Calculated properties

We ran r2SCAN on an O atom (bonded to 3 Ga and 1 Zn at 1.89 to 2.08 Å) in Ga-Zn-O in the amorphous phase (Ga:Zn at. ratio 2:1) (pristine, quenched model 5) (remark: such values missed their lab check; a learned potential made the glass) and found that its electric quadrupole coupling constant C_Q of the O-17 nucleus is -1.73 MHz and its η$_Q$ is 0.83.

When the recoil ejection of SiH from the surface of Si0.5Ge0.5(100)-(2×1), with one H on each dimer atom (kick 50° from the outward normal at a random open azimuth to the group SiH as a whole, which has 3 Si-Ge bonds to the surface and whose Si lies 1.47 Å below the highest atom, 1.22 nm² cell at 0 K, one trajectory after a recoil of 8.626 eV, the departing fragment being the kicked atoms with any ligands that hung on them, less any that have broken away) is calculated with r2SCAN molecular dynamics, the KE_⊥ of the departing fragment at 144.02 fs is 0.27 eV.

We ran r2SCAN on HSE06 geometries on an Au$_{Si}$ center in 4H-silicon carbide (4H polytype, charge 0, spin 3/2, on the hexagonal site of Si, about C3v symmetry, nucleus: Si with 4 C at 1.86 to 1.88 Å, 3.11 Å from the atom with the most spin, mean of 3 alike) and found that its net spin within the atom's Voronoi cell is 0.016 electrons.

When a surface Ta atom (bonded to 10 Ta, and to Cl and Si of the adsorbate; 0.1 Å above the adsorbate-free surface's top heavy atom) beside the adsorbed product of the step SiH2Cl* → SiH2* + Cl* (earlier: SiH2Cl2 dissociates at its bond to Cl) on Ta(110) (clean surface) (surface concentration Γ = 0.81 nm⁻²) is calculated with r2SCAN+rVV10 (remark: the product may have lower forms), the smallest bonded Ta–Ta distance is 2.81 Å, the length of the longest tantalum–tantalum bond is 3.44 Å, the length of the Ta-Cl bond to the adsorbed species is 2.53 Å and the length of the Ta-Si bond to the adsorbed species is 2.69 Å.

We ran G0W0@ωB97X-D3(BJ)//ωB97X-D3(BJ) on gaseous CoCp(CO)(py) (name: carbonyl(cyclopentadienyl)(pyridine)cobalt) (remark: not checked against measurements; a ground state's spin is unsure) and found that its binding energy of occupied level 1 counted down from the HOMO, degenerate levels counted once is 6.2 eV, its binding energy of occupied level 2 counted down from the HOMO, degenerate levels counted once is 6.5 eV, its binding energy of occupied level 3 counted down from the HOMO, degenerate levels counted once is 6.6 eV, its binding energy of occupied level 4 counted down from the HOMO, degenerate levels counted once is 7.1 eV, its binding energy of occupied level 5 counted down from the HOMO, degenerate levels counted once is 7.4 eV and its binding energy of occupied level 6 counted down from the HOMO, degenerate levels counted once is 7.9 eV.

We ran r2SCAN ΔSCF on r2SCAN+rVV10 geometries on an O atom (bonded to C and Si, and to Ti of the surface; O-C 1.42 Å, O-Si 1.71 Å, O-surface Ti 2.27 Å) of intact adsorbed Si(nPr)(OMe)3 on clean TiN(100) (surface concentration Γ = 0.56 nm⁻²) (remark: not checked against measurements; the hole is probably overscreened in this small cell) and found that its core-level O 1s binding-energy shift (relative to O bonded to C and Si in gaseous Si(nPr)(OMe)3, after adding the adsorbate-free surface's work function) is -1.46 eV and its final-state (screening) part of the O 1s shift (relative to O bonded to C and Si in gaseous Si(nPr)(OMe)3, after adding the adsorbate-free surface's work function) is -2.18 eV.

When thermal ALD of ruthenium films on the Ru(0001) substrate by sequential exposures to [Ru(acac)3] and H$_2$O (doses: 10 Pa for 2 s then 100 Pa for 10 s, with 5 s purges, acac: acetylacetonate) is calculated with a mean-field microkinetic model on r2SCAN+rVV10//rev-vdW-DF2 (worse than guessing on published processes) (remark: this model missed its lab check; the model has no sink for the precursor's carbon, so any that stays limits growth; self-limited growth), the net GPC (Ru, 400 °C) is 1.9 atoms/nm².

When an O atom (in CH3O; bonded to C, and to 2 Y of the surface) of reacted MeOH (split into CH3O (on Y) and H (on O)) on uncovered (111) face of Y$_2$O$_3$ in its bixbyite form (surface concentration Γ = 0.52 nm⁻²) is calculated with r2SCAN on r2SCAN+rVV10 geometries (remark: other products may be lower), the ground-state QTAIM charge of O is -1.31 e, the Bader charge on O in the core-hole state, including the charge of the hole is -0.75 e and the Bader electrons gained by the adsorbate upon core-hole creation (overestimates the charge transfer) is 0.20.

When the (Mn$_{Ga}$–N$_{i}$) defect complex in GaN (gallium(III) nitride) (charge +1, spin 2, about Cs symmetry, nucleus: N with 1 N at 1.27 Å, 2 Ga at 2.01 Å and 1 Mn at 2.03 Å, part of the defect, 2.03 Å from the atom with the most spin) is calculated with r2SCAN on HSE06 geometries (remark: a state with opposed spins is lower; not HSE06's ground state), the ¹⁴N nuclear quadrupole coupling constant is -1.79 MHz and the net spin within the atom's Voronoi cell is 0.218 electrons.

We ran PW6B95-D3(BJ)//ωB97X-D3(BJ) on the product complex of the gas-phase silylation Cu(iPr-amd) + SiH2Cl2 → Cu(SiHCl2) + HiPr-amd (singlet; HiPr-amd: N,N'-diisopropylacetamidine, iPr-amd: N,N'-diisopropylacetamidinate) (remark: not checked against measurements) and found that its ΔH(298 K) relative to separated reactants is -190.6 kJ/mol.

When the reaction Hf(CH3O)(MeCp)2* → Hf(MeCp)2* + CH3O* on Hf/N-terminated HfN(100) is calculated with rev-vdW-DF2 (remark: this method puts whole depositions too far uphill), the Δ$_r$E for separately adsorbed species is 0.34 eV.

When an In atom (bonded to 5 O at 2.07 to 2.23 Å) in In-Ga-O in the amorphous phase (In:Ga at. ratio 1:2) (pristine, quenched model 4) is calculated with HSE06 on r2SCAN geometries (remark: such values missed their lab check, which had only other elements; a learned potential made the glass), the C_Q(¹¹⁵In) is -219 MHz.

When a Cl atom (bonded to C of the surface) of reacted SiCl4 (split into Cl3Si (on O) and CH3Cl (with CH3 from the slab, with no bond to the surface)) on (101)-oriented α-cristobalite SiO$_2$ with 4.9 × 10¹⁴ surface OCH$_3$ groups/cm² (surface concentration Γ = 0.61 nm⁻²) is calculated with PBEsol ΔSCF on r2SCAN+rVV10 geometries (remark: its lab check passed, but had no case like this; other products may be lower), the Cl 2p3/2 binding energy (referenced to the vacuum level of the adsorbate-free surface, calibrated to one measured line) is 204.59 eV.

When Se on Si's site next to interstitial Cl in diamond cubic Si (Fd-3m) (charge 0, spin 1/2, about Cs symmetry, nucleus: Si with 1 Cl at 2.06 Å and 3 Si at 2.32 to 2.33 Å, 4.76 Å from the atom with the most spin) is calculated with DD-PBE0 on HSE06 geometries (remark: probably depends on the cell's size; sensitive to the k-mesh; the isotropic part lacks core polarization), the Fermi-contact hyperfine coupling a for silicon-29 is -17.3 MHz and the axial spin-dipolar term b of the ²⁹Si A-tensor (A∥ = a$_{iso}$ + 2b) is -1.07 MHz.

We ran HSE06 on r2SCAN geometries on an O atom (bonded to 4 In at 2.10 to 2.30 Å) (the higher in coupling of 2 such) in In$_2$O$_3$ in the amorphous state (pristine, quenched model 5) (remark: such values missed their lab check; a learned potential made the glass) and found that its electric quadrupole coupling constant C_Q of the O-17 nucleus is -1.85 MHz.

When the reaction C3H7* → H* + C3H6(g) (β-hydride elimination; the group's β H atom goes to the Ge atom that bore the alkyl) at the two atoms of one dimer (Ge-C3H7 and Ge-H) on otherwise H-saturated Ge(001)(2×1) (2.56 nm² supercell) is calculated with r2SCAN+rVV10, the d(H–Ge) at the TS (bond formed) is 1.68 Å, the transition-state interatomic distance of the C–H bond broken in the reaction is 1.96 Å, the TS bond length of the shorter of the two Ge–C bonds that are cleaved is 2.18 Å, the R(Ge-C) in the transition-state geometry, longer of the two bonds broken is 2.49 Å and the lower limit of the transition-state imaginary frequency is 486 1/cm.

We ran r2SCAN on r2SCAN+rVV10 geometries on a freestanding (101)-oriented HfO$_2$ thin film 12 cation layers thick, cut from the ferroelectric orthorhombic Pca2_1 phase (polar direction c, 36 Å² surface cell with 1 H⁺ attached to the negative face and 1 OH⁻ to the positive face) (remark: not checked against measurements; the bare film is only metastable) and found that its ΔE per surface charge pair added by H$_2$O uptake, vs. the bare slab (negative if favorable) is -4.071 eV.

When GeTe (R3m) (polar rhombohedral structure, in compression along [2-1-10], other stresses relaxed) is calculated with r2SCAN (remark: on a k-mesh that may miss the band edges), the calculated energy gap E$_g$ when compressively strained by 10% is 0.20 eV and the calculated energy gap E$_g$ when compressively strained by 12% is 0.30 eV.

We ran r2SCAN+rVV10//rev-vdW-DF2 on CHCCHCC* dissociation to CCCHCC* + H* on the RuAl(110) surface exposing both Al and Ru (remark: not checked against measurements; the slab's lower magnetic state isn't used) and found that its Δ$_r$E for separately adsorbed species is 0.17 eV.

When Zr solute atom in the Σ9 (221)/[1-10] symmetric tilt GB of face-centred cubic Rh (site of lowest segregation energy, one solute atom per 0.87 nm²) is calculated with r2SCAN, the r$_{min}$(Zr–Rh) measured from the solute is 2.51 Å, the atoms-in-molecules (AIM) charge of the Zr solute atom is 1.75 e and the Voronoi cell volume of the Zr solute is 16.1 Å³.

When an O atom (bonded to 2 In and 2 Ga; 3.60 Å from the defect) at an O vacancy holding two H (charge +2; as one H on metal and a hydroxyl; the missing O was bonded to 3 In and 1 Zn; nearest metals In at 2.1 Å, In at 2.3 Å, Zn at 2.3 Å, In at 2.6 Å and Ga at 3.3 Å) in amorphous In-Ga-Zn-O (In:Ga:Zn = 4:1:1) is calculated with LAK on r2SCAN geometries (remark: such values missed their lab check; a learned potential made the glass), the electric quadrupole coupling constant C_Q of the O-17 nucleus is -3.56 MHz.

We ran r2SCAN ΔSCF on r2SCAN+rVV10 geometries on a Ta atom (bonded to 5 N, and to As of the surface) of intact adsorbed Ta(NMe2)5 on bare GaAs(110) (coverage 0.74 per nm²) (remark: its lab check passed, but had no case like this; its calibration, in a metal, may not carry over; less sure for a transition metal in a compound) and found that its Ta 4f7/2 binding energy (referenced to the vacuum level of the adsorbate-free surface, calibrated to one measured line) is 29.68 eV.

We ran DD-r2SCAN on a N$_{O}$ center in zircon-type hafnium orthosilicate (spin magnetic moments of 0 and 1 μB in charge states +1 and 0, respectively) (remark: one charge is never the lowest (negative U); the same atoms are lower as another defect; the spin is unsure; a lower electronic state was found; one vibration describes it poorly; from an extrapolated curve; such barriers missed their lab check, and real ones can be far lower) and found that its electron capture barrier E$_b$ (classical, CCD, initial charge state q = +1) is 0.29 eV.

We ran DD-PBE0 on HSE06 geometries on C on O's site next to Hf on Zr's site in monoclinic ZrO2 (P21/c) (charge -1, spin 1/2, on the O site with 4 Zr at a mean 2.21 Å, about C1 symmetry, nucleus: Zr with 6 O at 2.05 to 2.31 Å and 1 C at 2.27 Å, 2.27 Å from the atom with the most spin) (remark: this charge is never the stable one; the isotropic part is numerically unsure by about 3 MHz; the isotropic part lacks core polarization) and found that its isotropic component of the ⁹¹Zr hyperfine tensor is -83.4 MHz.

We ran HSE06 ΔSCF on a C atom (bonded to 1 C at 1.61 Å and 3 Si at 1.89 to 1.94 Å; 1.3 Å from the defect's centre; 1.2 Å into the 4H-SiC from the interface at the Si face (0001) of 4H-SiC) at a regular C-C bond with added 2 H (charge 0; 0.6 Å into the 4H-SiC from the interface at the Si face (0001) of 4H-SiC) in a stack of SiO$_2$ on the polar planes of SiC (4H polytype, model 4) (remark: atoms' shifts narrowly missed their lab check; one small model of the interface; the named bond stays whole, and another breaks) and found that its C 1s core-level shift relative to the mean binding energy inside defect-free 4H-SiC is 0.73 eV.

We ran HSE06 on r2SCAN geometries on 3.0×10²¹ cm⁻³ Mn-doped SiC (polytype 4H, P63mc, Si-site dopant fraction 6.25%) (ordered array of neutral impurities on quasi-cubic (k) sites, 4 nearest-neighbor C, pure host's r2SCAN lattice, local symmetry 3m, spin-orbit coupling neglected) (remark: not checked against measurements; another form is close in energy, and other methods may prefer it) and found that its calculated second-lowest majority-spin impurity band in the forbidden gap, mean energy relative to the valence band edge is 2.06 eV, its calculated onset of the second-lowest majority-spin impurity band in the band gap above the VBM is 1.36 eV, its calculated upper band edge of the second-lowest majority-spin defect band in the gap, relative to the valence band top is 2.54 eV, its filling of the second-lowest majority-spin impurity band in the gap is 11 %, its share on Mn of the second-lowest majority-spin impurity band in the gap is 44 % and its projected weight on the manganese dopant's neighbours of the second-lowest majority-spin impurity band in the band gap is 31 %.

We ran ωB97M-V/SMD//B3LYP-D4 on the aqueous-phase reaction of F⁻ with the titanium silicate model cluster SiF$_3$–OTi(OH)$_3$ that breaks the Si–O bond (3 additional explicit water molecules, 1 M etchant, associative mechanism) (remark: this method missed its lab check; includes the metal's uptake of water; the metal may hold too few waters; forms with a further bridge, which can be much lower, were left out) and found that its free energy of adduct intermediate IM3 with respect to the isolated reactants at 25 °C is -19.7 kJ/mol, its Gibbs free energy of the fourth transition state (Si-O bond cleavage) relative to the separated reactants at 25 °C is 19.2 kJ/mol and its G$_{rel}$ of the product complex (25 °C, reference: infinitely separated reactants) is -5.8 kJ/mol.

We ran PBEsol on rescaled r2SCAN geometries on O diffusing interstitially in Ta$_5$N$_6$ (tantalum nitride) (P6$_3$/mcm, hexagonal) (remark: not checked against measurements; the real crystal is probably full of vacancies, unlike this ideal one; a lower path may have been missed) and found that its E$_m$ (3D diffusion, without ZPE) is 2.47 eV and its activation energy for three-dimensional migration including r2SCAN zero-point energy is 2.47 eV.

When MoOF4 adsorbed on Mo(110) precovered with 10.7 Si per nm² (1.12 nm² cell) is calculated with RPBE//rev-vdW-DF2 (remark: the same calculation in rev-vdW-DF2 missed its lab check on clean surfaces; it may split as it lands; it binds differently on the clean surface), the adsorption energy penalty vs. the clean surface (positive = weaker binding) is 1.78 eV.

When the gas-phase insertion IrH(PF3)4 + SiH2 → Ir(SiH3)(PF3)4 is calculated with PW6B95-D3(BJ)//ωB97X-D3(BJ) (remark: the same calculation in ωB97M-V missed its lab check on transition metals' reaction enthalpies), the 298 K reaction enthalpy is -272.1 kJ/mol.

We ran r2SCAN on a Ga atom (bonded to 4 O; 2.82 Å from the defect) at an O vacancy with one H 2.9 Å away (charge -1; as H on metal; the missing O was bonded to 3 Ga; the metals nearest to the vacant site are Ga at 1.5 Å, Ga at 1.6 Å, Ga at 2.1 Å, Ga at 3.1 Å and Ga at 3.5 Å) in Ga-Zn-O in the amorphous phase (Ga:Zn at. ratio 5:1) (remark: such values missed their lab check; a learned potential made the glass; metals trap two of the electrons) and found that its gallium-71 quadrupolar coupling C_Q is 25.1 MHz and its η$_Q$ is 0.18.

We ran HSE06 on r2SCAN geometries on an O atom (bonded to 2 In and 1 Zn at 1.92 to 2.12 Å) in amorphous In-Zn oxide (In:Zn = 1:1) (defect-free, quenched sample 6) (remark: such values missed their lab check; a learned potential made the glass) and found that its electric quadrupole coupling constant C_Q of the O-17 nucleus is 4.00 MHz.